Simulation summary

We ran r2SCAN+rVV10 on Na$_{7}$Cd$_{5}$(11$\bar{2}$) in C2/m, #12 and found that its surface energy is 0.5 J m-2.
When Ca$_{3}$BiN(10$\bar{1}$0) in P6$_{3}$/mmc, #194 is calculated with r2SCAN+rVV10 (remark: may be polar), the surface energy is 1.1 J m-2.
When BiSb$_{3}$Se$_{6}$(001) in P2$_{1}$/m, #11 is calculated with r2SCAN+rVV10, the surface energy is 0.2 J m-2.
When Ga$_{3}$AlN$_{4}$(001) in Pm, #6 is calculated with r²SCAN, the surface energy is 1.9 J m-2.
When the (10-10) surface of V4AlC3 MAX phase in P63/mmc is calculated with r²SCAN, the surface energy is 2.1 J m-2.
When the (11-1) surface of Ba3SeO6 in C2/m is calculated with r²SCAN, the surface energy is 0.7 J m-2.
When Hf$_{2}$ZnN(011) in Cmcm, #63 is calculated with r²SCAN, the surface energy is 2.0 J m-2.
We ran r2SCAN+rVV10 on the (100) surface of In3AlSb4 in P-43m and found that its surface energy is 0.7 J m-2.
We ran r²SCAN on Cs$_{12}$Rb$_{3}$Au$_{4}$(310) in Im$\bar{3}$m, #229 (remark: perhaps lowered by a distortion) and found that its surface energy is 0.1 J m-2.
We ran r²SCAN on Sr$_{2}$Au$_{5}$Zn$_{5}$(021) in Cmmm, #65 and found that its surface energy is 0.8 J m-2.
When Y$_{3}$Pt$_{4}$Ge$_{6}$(10$\bar{1}$) in P2$_{1}$/m, #11 is calculated with r²SCAN, the surface energy is 1.2 J m-2.
We ran GGA-PBEsol on Ga$_{2}$GeTe(211) in I$\bar{4}$2d, #122 and found that its surface energy is 0.6 J m-2.
We ran r²SCAN on SrCoRuO$_{5}$(13$\bar{4}$) in C2/c, #15 (remark: perhaps lowered by a distortion) and found that its surface energy is 1.1 J m-2.
We ran r2SCAN+rVV10 on Ta$_{13}$W$_{3}$(010) in Amm2, #38 and found that its surface energy is 3.1 J m-2.
When the (100) surface of Pb2Te3O8 in Cmcm is calculated with r²SCAN, the surface energy is 0.2 J m-2.
When Ba$_{4}$RhO$_{6}$(001) in I4/mmm, #139 is calculated with r²SCAN, the surface energy is 0.5 J m-2.